DFT results

crystal, symmetry, theory, result
Rh2InSi, Cmcm, r2SCAN, Vzz(Si) -4.56 ×10²¹ V/m²; (Vxx − Vyy)/Vzz at the Si site 0.32
orthorhombic H4RaZn, Pnma, r2SCAN, Vzz(Ra) -7.87 ×10²¹ V/m²; (Vxx − Vyy)/Vzz at the Ra site 0.32; Vzz(Zn) -2.62 ×10²¹ V/m²; (Vxx − Vyy)/Vzz at the Zn site 0.04; magnitude of the Zn quadrupole coupling constant 7.72 MHz; highest zero-field quadrupole resonance frequency of the Zn nuclei 2.32 MHz